DFT results

crystal & symmetry & method & result \\
\hline
molybdenum phosphide & P6$_3$/mmc & LDA & average DOS within approximately ±0.2 eV of the Fermi level 0.445 states/eV per atom; mean Fermi speed 5.821 10⁵ m/s \\
Sn4PbGe5 & R3m & GGA-PBEsol & average DOS within approximately ±0.2 eV of the Fermi level 0.141 states/eV per atom \\